DFT results

1. indium(III) phosphide (F-43m), ordered alloy with Si substituting for 1 of 8 In atoms, cell formula In<sub>7</sub>SiP<sub>8</sub>, SG F-43m, charge 0, tensile axis [111], other σ<sub>ij</sub> = 0: RPBE σ<sub>true</sub> (tension, ε = 15%) 8.64 GPa, σ<sub>true</sub> (tension, ε = 16.2%) 8.69 GPa, σ<sub>true</sub> (tension, ε = 17.5%) 8.64 GPa, σ<sub>true</sub> (tension, ε = 20%) 1.76 GPa
2. strontium fluoride (Fm-3m), cubic fluorite phase, [100] tensile loading, zero lateral and shear stresses: DFT-r2SCAN (remark: past the first instability in r2SCAN) σ<sub>true</sub> (tension, ε = 47.5%) 34.9 GPa, σ<sub>true</sub> (tension, ε = 50%) 35.0 GPa, σ<sub>true</sub> (tension, ε = 52.5%) 34.9 GPa, σ<sub>true</sub> (tension, ε = 55%) 34.7 GPa, σ<sub>true</sub> (tension, ε = 57.5%) 34.4 GPa, σ<sub>true</sub> (tension, ε = 60%) 34.0 GPa